DFT results

crystal	space group	system	method	remark	result
SnLiCsCl₆	P312, #149	(11-20) surface, t_film = 13.0 Å	HSE06	-	average nearest-neighbor distance ⟨d_NN⟩ 2.491 angstrom; separation of the film's two opposite outermost atomic planes 13.06 angstrom; shortest nearest-neighbor distance 2.170 angstrom
Zn₄Ni₅Ir	P4/mmm, #123	(110) surface, t_film = 5.6 Å	r2SCAN	-	average nearest-neighbor distance ⟨d_NN⟩ 2.453 angstrom; separation of the film's two opposite outermost atomic planes 3.938 angstrom; shortest nearest-neighbor distance 2.391 angstrom
Pt₆FeV₂	P-62m, #189	(10-10) surface, t_film = 19.1 Å	r2SCAN	not the ground state	average nearest-neighbor distance ⟨d_NN⟩ 2.619 angstrom; separation of the film's two opposite outermost atomic planes 17.54 angstrom; shortest nearest-neighbor distance 2.539 angstrom
ZrHf₂C₂N	P3m1, #156	(11-20) surface, t_film = 9.8 Å	r2SCAN	-	average nearest-neighbor distance ⟨d_NN⟩ 2.187 angstrom; separation of the film's two opposite outermost atomic planes 8.117 angstrom; shortest nearest-neighbor distance 2.116 angstrom
Co₂Ir₂Ru	P-3m1, #164	(10-10) surface, t_film = 9.2 Å	PBEsol	-	average nearest-neighbor distance ⟨d_NN⟩ 2.462 angstrom; separation of the film's two opposite outermost atomic planes 8.212 angstrom; shortest nearest-neighbor distance 2.272 angstrom
AlIn₂As₃	P-3m1, #164	(10-10) surface, t_film = 10.2 Å	PBEsol	-	average nearest-neighbor distance ⟨d_NN⟩ 2.621 angstrom; separation of the film's two opposite outermost atomic planes 9.407 angstrom; shortest nearest-neighbor distance 2.447 angstrom
In₃Pt₂	P-3m1, #164	(0001) surface, t_film = 11.1 Å	r2SCAN	-	average nearest-neighbor distance ⟨d_NN⟩ 2.762 angstrom; separation of the film's two opposite outermost atomic planes 9.469 angstrom; shortest nearest-neighbor distance 2.711 angstrom
SnRh₂Y	I4/mmm, #139	(100) surface, t_film = 8.9 Å	r2SCAN	-	average nearest-neighbor distance ⟨d_NN⟩ 2.751 angstrom; separation of the film's two opposite outermost atomic planes 7.182 angstrom; shortest nearest-neighbor distance 2.671 angstrom
V₂Nb₄C₃	P31m, #157	(10-10) surface, t_film = 13.7 Å	r2SCAN	-	average nearest-neighbor distance ⟨d_NN⟩ 2.070 angstrom; separation of the film's two opposite outermost atomic planes 12.22 angstrom; shortest nearest-neighbor distance 1.953 angstrom
PtV₇	I4/mmm, #139	(100) surface, t_film = 6.3 Å	r2SCAN	-	average nearest-neighbor distance ⟨d_NN⟩ 2.513 angstrom; separation of the film's two opposite outermost atomic planes 4.241 angstrom; shortest nearest-neighbor distance 2.457 angstrom
CuAg₂Mg	-	(100)-oriented slab, t_film ≈ 10 Å, surface ∥ parent {110}_tet, Cd replacing the outermost Ag	PBEsol	-	average nearest-neighbor distance ⟨d_NN⟩ 2.718 angstrom; thickness t measured between outermost atomic centres 8.349 angstrom; minimum distance d_min from a substitution site to any atom in the rest of the slab 2.673 angstrom
In₂IrO₆	Pnnm, #58	(001) surface, t_film = 8.7 Å	r2SCAN	-	average nearest-neighbor distance ⟨d_NN⟩ 1.957 angstrom; separation of the film's two opposite outermost atomic planes 7.135 angstrom; shortest nearest-neighbor distance 1.870 angstrom